Relaxed structures from a DFT study of Si3H8 adsorbed on Si-terminated Mo3Si(110) precovered with 5.9 I per nm²

They can include metastable forms and reference structures, such as a clean host or a free molecule. Learned potentials proposed many of the starting structures, and made any amorphous part.

A slab (H8I8Mo48Si27), relaxed in rev-vdW-DF2 with the first 32 atoms held:
91
Lattice="11.9807 0 0 -3.9936 11.2955 0 0 0 27.5" pbc="T T F"
Si 5.99 0 6
Si 9.984 1.412 6
Si 1.997 2.824 6
Si 5.99 4.236 6
Si -1.997 5.648 6
Si 1.997 7.06 6
Si 5.99 8.472 6
Si -1.997 9.884 6
Mo 0.499 0.706 6.865
Mo 3.494 0.706 6.865
Mo -0.499 3.53 6.865
Mo 8.486 3.53 6.865
Mo 4.493 6.354 6.865
Mo 7.488 6.354 6.865
Mo 0.499 9.178 6.865
Mo 3.494 9.178 6.865
Mo 7.987 0.706 7.729
Mo 5.99 2.118 7.729
Mo 3.994 3.53 7.729
Mo 1.997 4.942 7.729
Mo 0 6.354 7.729
Mo -1.997 7.766 7.729
Mo 7.987 9.178 7.729
Mo 5.99 10.589 7.729
Mo 1.498 2.118 8.594
Mo 10.483 2.118 8.594
Mo 6.489 4.942 8.594
Mo 9.485 4.942 8.594
Mo 2.496 7.766 8.594
Mo 5.491 7.766 8.594
Mo -1.498 10.589 8.594
Mo 1.498 10.589 8.594
Si 11.975 -0.001 9.44
Si 3.991 1.418 9.44
Si 7.981 2.824 9.439
Si -0.002 4.242 9.44
Si 3.987 5.648 9.439
Si 7.986 7.066 9.44
Si -0.006 8.472 9.44
Si 3.992 9.889 9.439
Mo 9.42 0.626 10.323
Mo 6.542 0.793 10.322
Mo 5.425 3.451 10.323
Mo 2.548 3.619 10.324
Mo 1.431 6.276 10.324
Mo -1.445 6.443 10.324
Mo -2.562 9.099 10.325
Mo 6.543 9.266 10.324
Mo 1.996 0.703 11.124
Mo 0.001 2.119 11.124
Mo 9.984 3.529 11.123
Mo 7.99 4.944 11.123
Mo 5.99 6.352 11.124
Mo 3.995 7.766 11.124
Mo 1.996 9.176 11.125
Mo 0.002 10.59 11.124
Mo 4.388 1.947 12.126
Mo 7.614 2.272 12.12
Mo 0.391 4.773 12.128
Mo 3.619 5.101 12.128
Mo 8.38 7.595 12.129
Mo -0.374 7.923 12.129
Mo 4.387 10.418 12.126
Mo 7.613 10.747 12.129
Si 6 0.06 12.697
Si 9.931 1.386 12.697
Si 2 2.883 12.694
Si 5.936 4.211 12.692
Si -1.989 5.707 12.698
Si 1.944 7.033 12.698
Si 5.997 8.529 12.696
Si -2.05 9.857 12.698
I 11.22 0.444 14.844
I 3.303 1.985 14.835
I 7.234 3.279 14.821
I -0.674 4.795 14.843
I 3.238 6.09 14.843
I 7.31 7.621 14.842
I -0.752 8.925 14.842
I 3.338 10.441 14.838
H 5.371 0.774 17.032
H 8.842 2.16 17.416
H 5.637 4.507 17.444
Si 5.842 1.414 18.3
H 3.535 3.629 18.275
H 4.664 11.191 18.263
Si 8.184 1.301 18.447
Si 5.017 3.608 18.463
H 5.271 0.624 19.439
H 8.614 1.777 19.797
H 5.333 4.149 19.82

A slab (H8I8Mo48Si27), relaxed in rev-vdW-DF2 with the first 32 atoms held:
91
Lattice="11.9807 0 0 -3.9936 11.2955 0 0 0 27.5" pbc="T T F"
Si 5.99 0 6
Si 9.984 1.412 6
Si 1.997 2.824 6
Si 5.99 4.236 6
Si -1.997 5.648 6
Si 1.997 7.06 6
Si 5.99 8.472 6
Si -1.997 9.884 6
Mo 0.499 0.706 6.865
Mo 3.494 0.706 6.865
Mo -0.499 3.53 6.865
Mo 8.486 3.53 6.865
Mo 4.493 6.354 6.865
Mo 7.488 6.354 6.865
Mo 0.499 9.178 6.865
Mo 3.494 9.178 6.865
Mo 7.987 0.706 7.729
Mo 5.99 2.118 7.729
Mo 3.994 3.53 7.729
Mo 1.997 4.942 7.729
Mo 0 6.354 7.729
Mo -1.997 7.766 7.729
Mo 7.987 9.178 7.729
Mo 5.99 10.589 7.729
Mo 1.498 2.118 8.594
Mo 10.483 2.118 8.594
Mo 6.489 4.942 8.594
Mo 9.485 4.942 8.594
Mo 2.496 7.766 8.594
Mo 5.491 7.766 8.594
Mo -1.498 10.589 8.594
Mo 1.498 10.589 8.594
Si 11.975 0 9.44
Si 3.991 1.418 9.44
Si 7.981 2.824 9.439
Si -0.002 4.242 9.44
Si 3.987 5.648 9.439
Si 7.986 7.066 9.439
Si -0.006 8.472 9.44
Si 3.993 9.889 9.439
Mo 9.42 0.626 10.323
Mo 6.542 0.793 10.322
Mo 5.424 3.451 10.323
Mo 2.548 3.619 10.324
Mo 1.431 6.276 10.324
Mo -1.445 6.443 10.324
Mo -2.562 9.099 10.325
Mo 6.543 9.266 10.324
Mo 1.996 0.703 11.124
Mo 0.001 2.119 11.124
Mo 9.984 3.529 11.123
Mo 7.99 4.944 11.122
Mo 5.99 6.352 11.123
Mo 3.995 7.766 11.124
Mo 1.997 9.176 11.125
Mo 0.002 10.59 11.125
Mo 4.388 1.947 12.126
Mo 7.615 2.272 12.12
Mo 0.391 4.773 12.128
Mo 3.619 5.101 12.128
Mo 8.38 7.595 12.13
Mo -0.374 7.923 12.129
Mo 4.387 10.418 12.127
Mo 7.613 10.747 12.129
Si 6 0.06 12.697
Si 9.931 1.386 12.697
Si 2.001 2.883 12.695
Si 5.936 4.212 12.692
Si -1.989 5.707 12.698
Si 1.944 7.033 12.698
Si 5.998 8.53 12.697
Si -2.05 9.858 12.698
I 11.22 0.444 14.844
I 3.305 1.986 14.836
I 7.236 3.28 14.819
I -0.674 4.795 14.843
I 3.238 6.091 14.843
I 7.31 7.621 14.842
I -0.753 8.924 14.842
I 3.337 10.444 14.839
H 5.407 0.833 17.044
H 8.886 2.214 17.412
H 5.703 4.571 17.443
Si 5.887 1.478 18.307
H 3.592 3.704 18.263
H 4.702 11.242 18.25
Si 8.229 1.354 18.442
Si 5.073 3.676 18.461
H 5.317 0.697 19.453
H 8.667 1.822 19.792
H 5.382 4.219 19.818

A slab (H8I8Mo48Si27), relaxed in rev-vdW-DF2 with the first 32 atoms held:
91
Lattice="11.9807 0 0 -3.9936 11.2955 0 0 0 27.5" pbc="T T F"
Si 5.99 0 6
Si 9.984 1.412 6
Si 1.997 2.824 6
Si 5.99 4.236 6
Si -1.997 5.648 6
Si 1.997 7.06 6
Si 5.99 8.472 6
Si -1.997 9.884 6
Mo 0.499 0.706 6.865
Mo 3.494 0.706 6.865
Mo -0.499 3.53 6.865
Mo 8.486 3.53 6.865
Mo 4.493 6.354 6.865
Mo 7.488 6.354 6.865
Mo 0.499 9.178 6.865
Mo 3.494 9.178 6.865
Mo 7.987 0.706 7.729
Mo 5.99 2.118 7.729
Mo 3.994 3.53 7.729
Mo 1.997 4.942 7.729
Mo 0 6.354 7.729
Mo -1.997 7.766 7.729
Mo 7.987 9.178 7.729
Mo 5.99 10.589 7.729
Mo 1.498 2.118 8.594
Mo 10.483 2.118 8.594
Mo 6.489 4.942 8.594
Mo 9.485 4.942 8.594
Mo 2.496 7.766 8.594
Mo 5.491 7.766 8.594
Mo -1.498 10.589 8.594
Mo 1.498 10.589 8.594
Si 4.009 1.429 9.441
Si 7.987 2.823 9.423
Si -0.006 4.252 9.435
Si 3.994 5.662 9.437
Si 7.986 7.045 9.437
Si 0.006 8.455 9.435
Si 3.993 9.884 9.423
Si 7.972 11.278 9.441
Mo 9.425 0.633 10.313
Mo 6.548 0.779 10.313
Mo 5.457 3.455 10.346
Mo 2.554 3.619 10.308
Mo -2.554 9.088 10.308
Mo 6.523 9.252 10.346
Mo 1.419 6.266 10.356
Mo -1.42 6.441 10.356
Mo 1.996 0.706 11.067
Mo 0.007 2.124 11.11
Mo 9.964 3.526 11.136
Mo 7.956 4.917 11.129
Mo 4.024 7.79 11.129
Mo 2.016 9.182 11.136
Mo -0.008 10.583 11.11
Mo 5.99 6.354 11.165
Mo 4.415 1.973 12.12
Mo 3.643 5.086 12.063
Mo 8.337 7.621 12.063
Mo 7.565 10.735 12.12
Mo 7.597 2.208 12.199
Mo 0.317 4.703 12.212
Mo -0.318 8.003 12.212
Mo 4.383 10.5 12.199
Si 1.992 2.839 12.649
Si -1.993 9.868 12.65
Si 5.973 0.05 12.655
Si 10.001 1.362 12.656
Si -1.999 5.657 12.681
Si 1.999 7.051 12.681
Si 5.97 4.174 12.857
Si 6.011 8.534 12.857
H 7.363 2.23 13.996
H 4.618 10.478 13.996
Si 7.984 0.705 14.369
I 3.207 5.971 14.694
I 8.769 6.734 14.694
I 3.262 2.065 14.76
I -3.263 10.642 14.759
I -0.08 4.313 14.947
I 0.074 8.382 14.947
I 6.252 4.258 15.501
I 5.726 8.449 15.5
H 4.95 0.057 15.681
H 11.013 1.324 15.709
Si 6.391 0.112 16.051
Si 9.567 1.293 16.062
H 9.124 2.652 16.493
H 2.855 10.058 16.496
H 9.356 0.321 17.179
H 6.574 1.096 17.162

A slab (H8I8Mo48Si27), relaxed in rev-vdW-DF2 with the first 32 atoms held:
91
Lattice="11.9807 0 0 -3.9936 11.2955 0 0 0 27.5" pbc="T T F"
Si 5.99 0 6
Si 9.984 1.412 6
Si 1.997 2.824 6
Si 5.99 4.236 6
Si -1.997 5.648 6
Si 1.997 7.06 6
Si 5.99 8.472 6
Si -1.997 9.884 6
Mo 0.499 0.706 6.865
Mo 3.494 0.706 6.865
Mo -0.499 3.53 6.865
Mo 8.486 3.53 6.865
Mo 4.493 6.354 6.865
Mo 7.488 6.354 6.865
Mo 0.499 9.178 6.865
Mo 3.494 9.178 6.865
Mo 7.987 0.706 7.729
Mo 5.99 2.118 7.729
Mo 3.994 3.53 7.729
Mo 1.997 4.942 7.729
Mo 0 6.354 7.729
Mo -1.997 7.766 7.729
Mo 7.987 9.178 7.729
Mo 5.99 10.589 7.729
Mo 1.498 2.118 8.594
Mo 10.483 2.118 8.594
Mo 6.489 4.942 8.594
Mo 9.485 4.942 8.594
Mo 2.496 7.766 8.594
Mo 5.491 7.766 8.594
Mo -1.498 10.589 8.594
Mo 1.498 10.589 8.594
Si 3.999 1.412 9.439
Si 7.989 2.818 9.44
Si 0.006 4.236 9.44
Si 3.995 5.642 9.44
Si 7.993 7.06 9.44
Si 0.002 8.466 9.44
Si 4 9.884 9.439
Si -3.992 11.29 9.439
Mo 9.433 0.618 10.323
Mo 6.556 0.785 10.324
Mo 5.44 3.442 10.322
Mo 2.561 3.609 10.323
Mo 1.445 6.265 10.325
Mo -1.432 6.433 10.325
Mo -2.549 9.089 10.324
Mo 6.555 9.256 10.324
Mo 1.996 0.708 11.123
Mo -0.002 2.118 11.124
Mo 9.984 3.532 11.125
Mo 7.986 4.942 11.125
Mo 5.991 6.356 11.125
Mo 3.993 7.765 11.124
Mo 1.997 9.179 11.123
Mo -0.003 10.587 11.123
Mo 4.367 1.962 12.12
Mo 7.595 2.29 12.128
Mo 0.373 4.782 12.13
Mo 3.602 5.109 12.127
Mo 8.362 7.61 12.13
Mo -0.394 7.937 12.127
Mo 4.368 10.431 12.127
Mo 7.594 10.762 12.127
Si 6.044 0.022 12.692
Si 9.976 1.354 12.696
Si 2.05 2.85 12.696
Si 5.983 4.178 12.697
Si -1.944 5.675 12.698
Si 1.995 7 12.694
Si 6.043 8.499 12.698
Si -2.006 9.826 12.697
I 4.756 0.971 14.821
I 8.656 2.254 14.843
I 0.758 3.785 14.843
I 4.662 5.079 14.844
I 8.752 6.625 14.846
I 0.699 7.898 14.835
I 4.744 9.435 14.842
I -3.344 10.744 14.837
H -1.034 9.668 16.909
H 3.178 2.079 17.439
H 2.4 11.047 17.416
H 1.054 1.151 18.151
H 2.206 8.758 18.192
Si -0.61 10.263 18.215
Si 2.527 1.147 18.409
Si 1.728 10.158 18.411
H -1.21 9.427 19.305
H 2.773 1.658 19.792
H 2.135 10.59 19.782

A slab (H8I8Mo48Si27), relaxed in rev-vdW-DF2 with the first 32 atoms held:
91
Lattice="11.9807 0 0 -3.9936 11.2955 0 0 0 27.5" pbc="T T F"
Si 5.99 0 6
Si 9.984 1.412 6
Si 1.997 2.824 6
Si 5.99 4.236 6
Si -1.997 5.648 6
Si 1.997 7.06 6
Si 5.99 8.472 6
Si -1.997 9.884 6
Mo 0.499 0.706 6.865
Mo 3.494 0.706 6.865
Mo -0.499 3.53 6.865
Mo 8.486 3.53 6.865
Mo 4.493 6.354 6.865
Mo 7.488 6.354 6.865
Mo 0.499 9.178 6.865
Mo 3.494 9.178 6.865
Mo 7.987 0.706 7.729
Mo 5.99 2.118 7.729
Mo 3.994 3.53 7.729
Mo 1.997 4.942 7.729
Mo 0 6.354 7.729
Mo -1.997 7.766 7.729
Mo 7.987 9.178 7.729
Mo 5.99 10.589 7.729
Mo 1.498 2.118 8.594
Mo 10.483 2.118 8.594
Mo 6.489 4.942 8.594
Mo 9.485 4.942 8.594
Mo 2.496 7.766 8.594
Mo 5.491 7.766 8.594
Mo -1.498 10.589 8.594
Mo 1.498 10.589 8.594
Si 3.996 1.405 9.412
Si 7.972 2.804 9.443
Si 0.004 4.249 9.44
Si 3.985 5.657 9.438
Si 7.978 7.08 9.431
Si 0.007 8.482 9.439
Si 7.983 11.281 9.431
Si 3.987 9.871 9.459
Mo 9.414 0.604 10.316
Mo 5.422 3.466 10.294
Mo 2.537 3.612 10.299
Mo 1.465 6.299 10.343
Mo -1.44 6.439 10.303
Mo -2.565 9.098 10.331
Mo 6.542 0.767 10.355
Mo 6.536 9.28 10.352
Mo 2.013 0.713 11.124
Mo -0.028 2.096 11.1
Mo 9.968 3.518 11.094
Mo 7.992 4.948 11.095
Mo 5.972 6.354 11.111
Mo 0.02 10.597 11.122
Mo 3.987 7.779 11.182
Mo 2.007 9.188 11.193
Mo 4.38 2.016 12.097
Mo 7.588 2.258 12.13
Mo 0.386 4.807 12.077
Mo 8.374 7.555 12.108
Mo -0.37 7.887 12.079
Mo 3.562 5.005 12.225
Mo 7.663 10.824 12.18
Mo 4.387 10.448 12.277
Si 9.919 1.36 12.654
Si 1.902 2.828 12.677
Si 5.994 4.25 12.655
Si -1.991 5.657 12.674
Si 5.986 8.494 12.694
Si -1.99 9.868 12.664
Si 5.958 0.036 12.844
Si 1.978 7.016 12.864
H 4.51 1.997 13.924
H 3.105 5.082 13.934
Si 3.771 3.46 14.182
H 2.108 2.786 14.301
I -1.064 8.521 14.747
I 7.312 3.268 14.847
I -0.681 4.628 14.802
I 7.198 7.489 14.778
I 0.073 0.16 14.913
I 4.583 10.442 14.991
I 2.448 7.315 15.413
I 1.204 11.24 15.362
Si 3.614 3.543 16.544
H 2.232 4.087 16.723
H 3.627 2.124 17.01
H 5.517 6.091 16.969
Si 5.157 4.862 17.727
H 6.385 4.075 18.036
H 4.489 5.247 19.008
